First-principles data

Compound	Symmetry	Functional	Result
Al2AuS5Ti	Pc	PET-MAD, harmonic, on a structure that the potential relaxed and DFT didn't	lowest zone-center optical phonon frequency (MLIP, imaginary shown as negative) -26 cm^-1; highest Γ-point phonon frequency without LO-TO splitting (machine-learning potential) 564 cm^-1; minimum phonon frequency over cell-doubling q-points with a machine-learned interatomic potential (negative values denote imaginary frequencies) -26 cm^-1; largest imaginary phonon frequency from a machine-learning potential (given as negative, 0 if none) -26 cm^-1; upper limit of the phonon spectrum predicted by an ML potential 564 cm^-1
AsCuF5	C2/c	r²SCAN+rVV10	enthalpy of formation -2.05 eV per atom